Computed values

## CsAgCdSe2 (P21/c)
r2SCAN+rVV10 results
E_f: -0.82 eV/atom

## Ba4Pd3P5 (R3)
r2SCAN results
E_f: -1.02 eV/atom

## NH4SnCl3 (Pnma)
r2SCAN+rVV10 results
E_f: -0.87 eV/atom

## Lu4NH4 (P-3m1)
PBE results
E_f: -0.80 eV/atom

## Si7AsH7 (Pm)
r2SCAN+rVV10 results
E_f: 0.03 eV/atom

## SrCdC4 (strontium cadmium carbide) (Fmmm)
r2SCAN results
E_f: -0.16 eV/atom

## SrSn2As2 (strontium tin arsenide) (R-3m)
PBE results
E_f: -0.55 eV/atom

## Ce4MgRh6Ge6 (Im-3m)
r2SCAN results
E_f: -0.92 eV/atom

## NaCaP (P-62m)
r2SCAN+rVV10 results
E_f: -0.88 eV/atom

## As2Kr (P63/mmc)
r2SCAN+D4 results
E_f: 0.00 eV/atom

## Mg3AuGa5 (P-62m)
r2SCAN results
E_f: -0.24 eV/atom

## Y-Pd-Ag compound Y4PdAg3 (Im-3m)
r2SCAN results
E_f: -0.45 eV/atom

## La-Cu-Ga compound LaCuGa (P-6m2)
r2SCAN results
E_f: -0.48 eV/atom

## Re3BeAlSi4 (rhenium beryllium aluminum silicide) (I4mm)
r2SCAN results
E_f: -0.44 eV/atom

## CsI2F3 (I4/mmm)
r2SCAN+rVV10 results
E_f: -1.56 eV/atom

## Ir2AlGe2 (P-3m1)
r2SCAN results
E_f: -0.41 eV/atom